Simulation summary

When BeSi4O9 (No. 5) is calculated with derived from a search for surface states (r²SCAN), the surface band gap as a percentage of the bulk gap at the semi-local level is 93 %. We ran r2SCAN on the (112) surface plane of cerussite (PbCO3) and found that its surface energy σ is 0.3 J/m^2.